At the DFT-PBEsol level, Na_Hg in Cu₂HgSnS₂Te₂ (space group Fmm2) (sublattice concentration 1/4) shows a density of electronic states g(E) within roughly 0.4 eV on either side of the Fermi level of 0.311 states/eV per atom.

At the DFT-HSE06 level, V_Al× (site 3 of 3) in ordered Ga₀.₂₅Al₀.₇₅Sb (space group Cc) (32 atoms per supercell) shows a calculated largest eigenvalue gap in the neighborhood of the Fermi level of 1.101 eV and a calculated energy gap between occupied and unoccupied states of 0.000 eV.

According to DFT-PBEsol, the (101̄0) facet of Ti₂CuAl₃ (space group P6₃/mmc) (thickness t = 8.9 Å) has a magnetization M of 0.2 μB per atom.

According to r²SCAN+rVV10, Zn_Al in Mn₂CoAl (space group F4̄3m) (Zn doping level: 12.5%) (remark: doubtful: the run may have ended in a false, metastable or unconverged electronic or spin state) has a total spin moment m_s of the cell of 63 μB and a largest atomic spin magnetic moment of 3.626 μB.

At the WC level, the (100) surface of BeZn3Se4 (space group I-42m) (8.3 Å film) (remark: doubtful: it includes the strain energy of another functional's geometry) shows a surface energy per unit area of 1.3 J m⁻².

According to DFT-PBEsol, the (100) facet of Y₃Rh (space group Pnma) (thickness t = 10.6 Å) has a density of electronic states g(E) within roughly 0.2 eV on either side of the Fermi level of 1.413 states/eV per atom.

At the DFT-PBEsol level, Ba₂PtInO₆ (space group Fm3̄m) shows a density of electronic states g(E) within roughly 0.4 eV on either side of the Fermi level of 0.560 states/eV per atom.

At the DFT-PBEsol level, the (112̄0) facet of BaRhPd₂Ga₄ (space group R3̄m) (thickness t = 4.2 Å) shows a work function of 3.8 eV.

At the DFT-r2SCAN level, Al_Au× (next to 4 Al and 8 Pd) in Pd₄Au₃Al (space group I4/mmm) (32 atoms per supercell) shows a mean outward displacement of first-shell atoms from the defect site of -0.059 Å and a maximum host-atom displacement Δr_max of 0.142 Å.

At the DFT-PBEsol level, V_Rb× (site 3 of 3) in Rb₃KCu₂P₂ (space group Pm) (32-site supercell, all Δμ = 0 relative to the elemental phases) shows a formation energy E_f of 0.8 eV.

According to DFT-PBEsol, Au_Pd in TaPd₂ (space group Immm) (sublattice concentration 1/18) has a density of electronic states g(E) within roughly 0.4 eV on either side of the Fermi level of 0.571 states/eV per atom.

According to HSEsol, the (101̄0) facet of Ti₂Cu₃Si (space group P6₃/mmc) (thickness t = 4.2 Å) (remark: doubtful: it includes the strain energy of another functional's geometry) has a surface energy per unit area of 2.1 J m⁻².

According to HSEsol, yttrium fluoroselenide (space group P4/nmm) has an electron band mass of 0.37 m_e.

At the DFT-PBEsol level, Cd substituting for In (6-fold site) in In3Bi3S8 (space group R-3m) (1 in 6) shows a density of electronic states g(E) within roughly 0.4 eV on either side of the Fermi level of 0.208 states/eV per atom.

According to WC, the (11-20) surface of KRhSe2 (space group R3m) (5.7 Å film) has an electron affinity (EA) of 3.2 eV.

According to DFT-r2SCAN, La₃CeCu₂O₈ (space group Amm2) (remark: doubtful: it includes the strain energy of another functional's geometry) has a ΔE_mix vs. I4/mmm La₂CuO₄ and I4/mmm Ce₂CuO₄ of -47.25 meV atom⁻¹.